DFT results

crystal; symmetry; case; functional; remark; defect formation energy [eV]
B2 RhGa; Pm-3m; neutral Rh vacancy, 32-atom cell, Rh-rich; OFR2; doubtful: it includes the strain energy of another functional's geometry; 1.16
VNb3Ta4; P4/mmm; neutral niobium vacancy (14-fold site), 32-atom cell, from the pure elements; GGA-PBEsol; -; 3.08
ordered ZnS0.25Te0.75; P1; neutral tellurium vacancy (site 1 of 3), 32-atom cell, from the pure elements; OFR2; doubtful: it includes the strain energy of another functional's geometry; 3.13
Al6GaPAs6; R3m; neutral phosphorus self-interstitial, 42-atom cell, from the pure elements; HSE06 hybrid DFT; doubtful: it includes the strain energy of another functional's geometry; 2.99
Al2Na2SSe3; C2; neutral selenium vacancy (site 2 of 2), 48-atom cell, from the pure elements; vdW-DF-cx; doubtful: it includes the strain energy of another functional's geometry; 2.61
SnRh2Cr; I4/mmm; neutral rhodium antisite on the tin site, 32-atom cell, from the pure elements; AM05; doubtful: it includes the strain energy of another functional's geometry; 1.95
LiRh4GaO8; F-43m; neutral Ga-on-Rh antisite, 56-atom cell, from the pure elements; PET-OMat-S (machine-learned potential); -; -2.96
Al3Pt2Y; P-3m1; neutral nitrogen at an interstitial site, 54-atom cell, from the pure elements; HSE06 hybrid DFT; doubtful: it includes the strain energy of another functional's geometry; -1.13
In4Al3P7; R3m; neutral P vacancy (site 5 of 7), 42-atom cell, from the pure elements; MACE-MPA-0+D3(BJ) (machine-learned potential); -; 1.46
Pb4CdSTe4; C2/m; neutral Te vacancy (next to 3 Cd and 3 Pb), 30-atom cell, from the pure elements; GGA-PBEsol; -; 1.83
Pb2MgSSe2; P3m1; neutral lead antisite on the sulfur site, 24-atom cell, from the pure elements; GGA-PBEsol; doubtful; 3.52
MnCaCsCl6; C2; neutral chlorine self-interstitial, 27-atom cell, from the pure elements; GGA-PBEsol; -; -0.67